Computed values

With HISS, we obtain for a Sr2NiCu(11-20) slab in #160 (4.2 Å film) a calculated band gap of 0.0 eV.
Calculations on a La6NSe3S2(010) slab in #12 (6.1 Å film) with hybrid DFT (HSE06) yield a calculated band gap of 0.0 eV.
With optB88-vdW, we obtain for a neutral Cd vacancy (site 1 of 3) in Cd3ZnS2Te2 in Pm (32-atom cell, from the pure elements) (remark: doubtful: it includes the strain energy of another functional's geometry) a formation energy of 2.8 eV.
Calculations on SrLa2SnO6 in #146 with DFT-PBEsol yield a volume of 16 Å³ per atom.
Calculations on Rb2PdBr2ClI in #38 with hybrid DFT (HSE06) yield a volume of 40 Å³ per atom.
Calculations on a V2CSn MAX phase(11-20) slab (7.7 Å film) with DFT-PBEsol yield a surface energy of 2.3 J/m².
Calculations on CaAuBi2 in P4/nmm with DFT-PBEsol yield a density of states within about 0.4 eV of the Fermi level of 0.529 states/eV per atom.
Calculations on a neutral antimony vacancy in Sc2Ti2BiSb in #107 (30-atom cell) with DFT-PBEsol yield a density of states within about 0.4 eV of the Fermi level of 1.193 states/eV per atom.
With DFT (r2SCAN), we obtain for Nb4B7C in #187 a density of states within about 0.4 eV of the Fermi level of 0.200 states/eV per atom.
With HISS, we obtain for a FeIr2Ni8(110) slab in #12 (6.8 Å film) a calculated band gap of 0.0 eV.
With DFT (r2SCAN), we obtain for PtZn5Co3 in Imm2 a density of states within about 0.4 eV of the Fermi level of 0.610 states/eV per atom, a spin polarisation near the Fermi level of -45.39 % and a largest spin moment on one atom of 1.503 μB.
With DFT (r2SCAN), we obtain for ScZrSnC in P-6m2 a lattice constant a of 3.373 Å, a lattice constant c of 14.72 Å, a density of 6.112 g/cm³, a mean distance to the nearest neighbour of 2.506 Å and a shortest distance between two atoms of 2.289 Å.